Calculated properties

bare β-Si3N4(0001), surface N atom (bonded to 2 Si, and to Si of the adsorbate; 0.2 Å below the adsorbate-free surface's top heavy atom) beside intact adsorbed SiH2(NHtBu)2, coverage 0.67 per nm² by r2SCAN+rVV10 (remark: the surface is metastable, as it has a lower form; partly dissociated, with a bond stretched by over 18%; at best metastable, as a reacted form is lower) => shortest N–Si bond 1.73 angstrom, maximum bond distance r_max(N–Si) 1.74 angstrom, N(surface)-Si(adsorbate) bond distance 1.75 angstrom